Crystal  Space group  Method  Result
Mn4CoSiB2  Amm2  r²SCAN  net magnetic moment 1.55 μB per atom
RuIrO<sub>5</sub>  P2<sub>1</sub>  r2SCAN+rVV10  formation energy -0.89 eV per atom
SrMo<sub>8</sub>O<sub>24</sub>  Pm-3  r²SCAN  net magnetic moment 0.00 μB per atom
AgTiNbO5  P-1  r²SCAN  formation energy -2.52 eV per atom
La<sub>2</sub>GeTe<sub>4</sub>  Pnma  r2SCAN+rVV10  net magnetic moment 0.00 μB per atom
Ti3Ru2Os2Sb2  R-3m  r²SCAN  formation energy -0.55 eV per atom
Ba2PtSiO6  P212121  r²SCAN  formation energy -2.46 eV per atom
Hf<sub>9</sub>Zr<sub>5</sub>Ge<sub>2</sub>O<sub>32</sub>  P1  HSE  formation energy -3.35 eV per atom